Computed values

A C atom (in C5H5Co; bonded to H, 2 C and Co; one of 5 alike) of the adsorbed product of the step Co(C5H5)(CO)* → Co(C5H5)* + CO* (earlier: CoCp(CO)2 dissociates at its bond to CO) on bare Cu(111) surface (coverage 1.14 per nm²) was studied in r²SCAN ΔSCF on r²SCAN+rVV10 geometries (remark: not checked against measurements; may be in another magnetic state; the product may have lower forms), where its core-level C 1s binding-energy shift (relative to C bonded to H, 2 C and Co in gaseous CoCp(CO)2, after adding the adsorbate-free surface's work function) equals -2.07 eV, its initial-state part of the C 1s shift (relative to C bonded to H, 2 C and Co in gaseous CoCp(CO)2, after adding the adsorbate-free surface's work function) equals 0.31 eV and its final-state (screening) part of the C 1s shift (relative to C bonded to H, 2 C and Co in gaseous CoCp(CO)2, after adding the adsorbate-free surface's work function) equals -2.38 eV.
an As dangling bond with mixed Al/Ga/In back bonds (one of each) near the As-terminated In0.5Ga0.5As(001)/Al2O3 interface (1.1 Å into the In0.5Ga0.5As from interface 1, the upper As-terminated (001) face of In0.5Ga0.5As against Al2O3, total charge 0, reaction: As-H + H′2 → As-H′ + HH′) was studied in r²SCAN+rVV10 (remark: one path at one site in one model; an end point may not be fully relaxed; more than one step, with one saddle converged; the path dips below its end; not checked against measurements), where its reverse barrier equals 0.71 eV.
the conversion of Ni(CH3N(CH2)CH2CH2N(CH3)CH3)Cl2* to NiCl2* plus CH3N(CH2)CH2CH2N(CH3)CH3* on the NiAl(100) slab terminated by aluminum was studied in harmonic transition-state theory on r²SCAN+rVV10//rev-vdW-DF2 (remark: the same calculation in rev-vdW-DF2 missed its lab check on barriers), where its lg(k_fwd/s⁻¹) at 200 °C equals 5.6, its lg(k_fwd/s⁻¹) at 300 °C equals 7.3, its lg(k_fwd/s⁻¹) at 400 °C equals 8.4 and its log10 of the reverse rate constant in s⁻¹ at 300 °C, per site at unit coverages equals 9.7.
Within HISS, Cr on Al's site in wurtzite AlN (P63mc) (net spin 4 μB at charge -1 and 5 μB at charge -2) (remark: such values missed their lab check) is found to have a free-to-bound emission linewidth at 0 K (hole capture in charge state -2) of 0.54 eV.
Within hybrid DFT (HSE06), a Pb atom occupying an In lattice site in cubic In2O3 (C2-symmetric In site, charge +1) is found to have a radial distance R of the 2 nearest O atoms from Pb of 2.13 Å, a harmonic lead–oxygen stretch constant for the 2 closest oxygen atoms of 8.2 eV/Å², a Pb–O distance (3rd to 4th nearest O atoms) of 2.19 Å, a Pb–O bond-stretching force constant k (3rd–4th closest O atoms) of 5.4 eV/Å², a Pb–O distance (5th to 6th nearest O atoms) of 2.21 Å and a bond-stretching force constant k between Pb and its 5th through 6th closest O atoms of 5.0 eV/Å².
A Ga atom (bonded to 5 O at 1.86 to 2.33 Å) in In-Ga-Zn oxide (amorphous, 2:1:2 metal atomic ratio) (defect-free, quenched sample 5) was studied in LAK on r²SCAN geometries (remark: such values missed their lab check; a learned potential made the glass; the sign means little, as η is near 1), where its ⁷¹Ga quadrupolar coupling constant C_Q equals 15.9 MHz.
Within hybrid DFT (HSE06), a Ti atom occupying a Ga lattice site neighboring an O interstitial in β-Ga2O3 (charge 0, spin 1/2, on the Ga site with 6 O at a mean 2.00 Å, about C1 symmetry) (remark: this charge is never the stable one) is found to have a N↑ − N↓ summed over all Ga atoms of -0.02 electrons, a N↑ − N↓ summed over all O atoms of 1.04 electrons and a N↑ − N↓ summed over all Ti atoms of -0.03 electrons.
Within detailed balance with unit sticking on rev-vdW-DF2, adsorbed CH3Cl on the Al-terminated ZrAl3(110) slab in the D0₂₃ structure (remark: this method missed its lab check on binding energies) is found to have a log10 of the rate constant for desorption in s⁻¹ at 200 °C of 11.0, a log10 of the rate constant for desorption in s⁻¹ at 300 °C of 11.5 and a log10 of the rate constant for desorption in s⁻¹ at 400 °C of 11.8.
Within RPBE on r²SCAN geometries, one impact of a neutral 50 eV Ar atom on Si(111)-H (one H per top Si atom) with Cl substituted for H at 5.2 nm⁻² (incident along the normal, on a line that passes 1.16 Å from Cl 2.0 Å above the top and 1.16 Å from Si 0.1 Å below the top, slab at 0 K) (remark: not checked against measurements; a longer run might end differently; the slab is thin for this impact; one trajectory, not a mean) is found to have a ΔE from the pre-impact slab and free projectile to the relaxed slab and everything that left it, at rest of 10.57 eV.
Within DFT (r2SCAN), vacancy-mediated migration of Pt in orthorhombic NiSi (Pnma, no. 62) (starting from Pt on Si's site and a vacancy of Si, whose lowest pair has Pt moved to Ni's site, axes b < a < c) is found to have a Bader charge on Pt at the saddle point of -1.25 e, a magnetic moment of Pt at the transition state of 0 Bohr magnetons, a transition-state relaxation volume of 1.7 Å³, a shortest Pt-Si interatomic distance at the saddle point of 2.25 Å and a shortest Pt-Ni interatomic distance at the saddle point of 2.51 Å.
Within DFT (r2SCAN), a Zn atom (bonded to 4 O; 3.45 Å from the defect) at interstitial H (charge -1; as a hydroxyl; nearest metals Zn at 2.3 Å, Zn at 2.4 Å, Zn at 2.5 Å, Zn at 2.5 Å and Zn at 2.5 Å) in amorphous indium-zinc oxide (1:3 In:Zn) (remark: such values missed their lab check; a learned potential made the glass; it may ionize in a larger cell; metals trap two of the electrons, and in HSE06 such forms are almost never as stable as charge +1) is found to have a ⁶⁷Zn NQCC (C_Q) of 17.5 MHz and an electric-field-gradient (EFG) asymmetry η of 0.36.
Within TASK, interstitial O near the interface of SiO2 on Si0.5Ge0.5(001) strained to Si (0.3 Å into the amorphous SiO2 from interface 1, bonded to 2 Si at charge 0, bonded to 2 Si at charge -2) (remark: one site in one model; its rebonding leaves an atom further out short of a bond; the same calculation in HSE06 missed its lab check) is found to have a U_eff (q = -1) of -2.76 eV.
Ru(PF3)5 adsorbed on Ru(0001) already carrying 5.7 CO adsorbates per square nanometre (1.59 nm² cell) was studied in RPBE//rev-vdW-DF2 (remark: the same calculation in rev-vdW-DF2 missed its lab check on clean surfaces), where its E_ads (negative if bound) equals 0.77 eV and its change in E_ads with respect to the pristine surface (positive = less strongly bound) equals 0.35 eV.
Within DFT (r2SCAN), an In atom (with a share of the trapped electrons; neighbours O at 2.09, 2.19 and 2.26 Å; nearest metal Ga at 2.71 Å; 2.02 Å from the defect) at an O vacancy holding one H (charge -1; as H on metal; the missing O was bonded to 4 In; nearest metals In at 2.0 Å, In at 2.5 Å, In at 2.5 Å, Ga at 2.7 Å and In at 3.2 Å) in In-Ga-Zn oxide (amorphous, 10:1:1 metal atomic ratio) (remark: not checked against measurements; a learned potential made the glass; it may ionize in a larger cell; metals trap two of the electrons, and in HSE06 such forms are almost never as stable as charge +1; includes a lasting rearrangement of the glass; without the cell's charged background, about 0.2 eV higher per unit of positive charge; with the core hole its sign may differ) is found to have an initial-state In 1s core-level shift (CLS) from the mean In binding energy in the defect-free film of 0.19 eV and a defect-induced initial-state shift in the In 1s binding energy of the same atom of -0.56 eV.
a Janus monolayer of SnS-type PbGeTe2 with the GeTe half above and the PbTe half below (relaxed from a polar start) was studied in HSE06 on r²SCAN+rVV10 geometries (remark: not checked against measurements; another form is lower than the polar one), where its valence band maximum relative to the vacuum above, at 0.80 of the way from Γ to X equals -5.002 eV and its conduction band minimum relative to the vacuum above (at 0.06 of the way from Y to S) equals -3.600 eV.
Within DFT (PBEsol), P42/nmc tetragonal HfO2 containing 6.25% tin on the metal sites (clamped to the polar phase's (001) plane at 0% biaxial strain, in its own lowest orientation, one quasi-random Hf30Sn2O64 cell) (remark: not checked against measurements; the tetragonal cell is distorted, and is tetragonal only on average) is found to have a minimum pseudocubic lattice parameter of 5.017 Å, a middle pseudocubic lattice parameter of 5.081 Å and a max(apc, bpc, cpc) of 5.234 Å.
Within scalar-relativistic r²SCAN, an isolated pair of neutral Lu and Ta atoms (lowest electronic state found, spin-unrestricted) is found to have a ⟨S²⟩ value at R = 1.5 Å of 1.01, a ⟨S²⟩ value at R = 1.6 Å of 1.01, a ⟨S²⟩ value at R = 1.8 Å of 1.01, a ⟨S²⟩ value at R = 2 Å of 2.04 and a ⟨S²⟩ value at R = 2.2 Å of 2.03.
Within RPBE ΔSCF on r²SCAN+rVV10 geometries, an O atom (in Cl2OW; bonded to W, and to Rh of the surface) of reacted WOCl4 (split into Cl2OW (on Rh) and 2 × Cl (on Rh)) on bare Rh(111) surface (coverage 1.01 per nm²) (remark: its lab check passed, but had no case like this; other products may be lower) is found to have an O 1s core-level binding energy relative to EF (calibrated against one experimental peak) of 530.33 eV.
The removal of one surface atom as NbI3(g) on clean Nb(110) surface after uptake of 4.3 I atoms/nm² (0.92 nm² cell) was studied in rev-vdW-DF2//r²SCAN+rVV10 (remark: not checked against measurements; an upper bound), where its ΔE_rem (minimum over sites found, any ligands supplied by the surface) equals 9.82 eV.
Within RPBE//rev-vdW-DF2, CH3CH2I* decomposition to CH3CHI* + H* over Mo(110) in the presence of coadsorbed ethylcyclopentadienyl (EtCp) at 2.3 nm⁻² (1.75 nm² cell) (remark: the clean surface's value is doubtful; a reactant or product has no intact minimum; the clean surface's cell may differ in width; further bonds break past the saddle) is found to have a transition-state destabilisation relative to the clean surface, both energies referenced to the gas (positive = less stable) of 1.99 eV.
Within RPBE//rev-vdW-DF2, the decomposition of CHOH* into COH* and H* over Si/Ti-terminated TiSi2(131) in the C54 phase (lattice constants ordered a < b < c) is found to have an activation energy (Ea) relative to the adsorbed reactant state of 0.91 eV.
A P atom occupying a Zn lattice site in cubic ordered Mg0.125Zn0.875Se (F-43m, no. 216) (an ordered alloy, on the 24g site with 4 Se neighbours at a mean 2.46 Å) was studied in r²SCAN with HSE06 band edges, where its lowest stable net charge equals -1 e.
The etch step (*O)2SiF2 + CF3(g) → (*O)SiF2(CF3) + *O• (CF3• breaking the Si-O back bond, from the Si side; once the site has reacted with 1 HF) on am-SiO2 with 4.1 F per nm² of surface (at a site where one Si atom starts bonded to F at 1.56, F at 1.57, O at 1.60, O at 1.60 Å, 1.45 nm² cell) was studied in transition-state theory on HSE06-D3(BJ)//r²SCAN+rVV10 with a ωB97M-V cluster correction (remark: r2SCAN+rVV10 missed its lab check on barriers; one patch of a glass that a learned potential made; one site of one small amorphous model; semilocal DFT tends to lower or remove radicals' barriers; the surface is metastable, as it has a lower form), where its log10 of the gas-surface reaction rate per open site in s⁻¹ at 1 Torr and 25 °C, gas phase as the initial state equals -40.6, its log10 of the gas-surface reaction rate per open site in s⁻¹ at 1 Torr and 250 °C, gas phase as the initial state equals -22.4, its log10 of the gas-surface reaction rate per open site in s⁻¹ at 1 Torr and 600 °C, gas phase as the initial state equals -12.4, its base-10 logarithm of the forward rate constant in s⁻¹ at 25 °C, with the adsorbed state as the initial state equals -32.8 and its base-10 logarithm of the forward rate constant in s⁻¹ at 250 °C, with the adsorbed state as the initial state equals -13.7.
the reaction Hf(NH3)CpCl* → HfCpCl* + NH3* on Hf/N-terminated HfN(100) was studied in RPBE//rev-vdW-DF2, where its activation energy (Ea) relative to the adsorbed reactant state equals 0.27 eV.